Simulation summary

With LAK on r2SCAN geometries, we obtain for an O atom (bonded to 1 In, 1 Ga and 2 Zn at 1.89 to 2.24 Å) in amorphous mixed oxide of indium, gallium and zinc in the atomic proportions 2:2:1 (defect-free, melt-quenched sample 3) (remark: such values missed their lab check; a learned potential made the glass) an oxygen-17 quadrupolar coupling C_Q of -2.58 MHz. Calculations on interstitial-type H defect near the boundary of non-crystalline SiO<sub>2</sub> on non-crystalline InGaZnO<sub>4</sub> (z = 0.6 Å into a-SiO<sub>2</sub> (z = 0 at interface 2), nearest bonded atoms 1 O at q = +1 and 1 Si at q = -1, ε<sub>F</sub> = ε<sub>VBM</sub> of a-InGaZnO<sub>4</sub>, μ set by molecular H<sub>2</sub>) with DFT-HSE06 (remark: one site in one model; its depth differs with its charge; not checked against measurements) yield a formation energy, charge state -1 of 3.51 eV.